Simulation summary

compound; case; method; remark; result
formation of [Fe(C6H5N3)(H2O)5]³⁺ from [Fe(H2O)6]³⁺ and C6H5N3 in water with loss of H2O; ligand, in any protonation state: benzotriazole; LC-ωPBE-D3(BJ)/SMD//B3LYP-D4 with no outer waters; "the same calculation in ωB97M-V/SMD missed its lab check; the method's mean absolute error on like measurements is 8.8 log units"; log10 of the binding constant at 25 °C 1.6
low-density amorphous InGaZnO4 (5.24 g/cm³); "O atom (bonded to 1 In and 2 Ga; 2.55 Å from the defect) at an O vacancy holding one H (charge -1; as H on metal; the missing O was bonded to 1 In, 1 Ga and 1 Zn; nearest metals Zn at 1.5 Å, Ga at 1.9 Å, In at 2.2 Å, Zn at 2.7 Å and In at 3.1 Å)"; DFT (r2SCAN); "such values missed their lab check; a learned potential made the glass; metals trap two of the electrons, and in HSE06 such forms are almost never as stable as charge +1"; "quadrupole coupling C_Q of ¹⁷O 5.61 MHz; field-gradient asymmetry η 0.43"